Calculated properties

According to r²SCANh, In2Ga3As5 (space group Imm2) has a theoretical band-gap energy of 0.84 eV. Experiment gives Ga0.6In0.4As (alloy, F-43m) a band gap of 0.9 eV (polycrystal, direct, n-type, extrapolated to 0 K, optical absorption). At the PET-OMAD-S (machine-learned potential) level, ZrPbN<sub>2</sub> (space group R-3m, rhombohedral) shows a compression modulus of 151 GPa. According to HSE06 hybrid DFT, Rb2TeBr2Cl2I2 (space group C2/m) has a minimum first-shell distance around I of 2.932 Å and a longest I–neighbour distance in the first coordination sphere of 2.932 Å. At the rSCAN level, CuF3 (space group C2/m) (+4.5% shear strain between [010] and [001]) shows a net spin moment of 0.50 μB per atom.